DFT results

Crystal  Space group  Method  Share of the lattice thermal conductivity that is tunnelling between modes at 600 K by the Boltzmann equation in HSE06 [%]  Ratio of the best direction's lattice thermal conductivity to the worst's at 600 K by the Boltzmann equation in HSE06  Lattice thermal conductivity in its worst direction at 600 K by the Boltzmann equation in HSE06 [W/(m K)]  Mean width of the phonons, as a share of their frequency, at 600 K by the Boltzmann equation in HSE06 [%]  Mean lattice thermal conductivity in HSE06 at 600 K [W/(m K)]
cubic TiMg₆O₈  Fm-3m  Boltzmann equation in the hybrid HSE06  17.78  1.00  5.71  3.95  5.71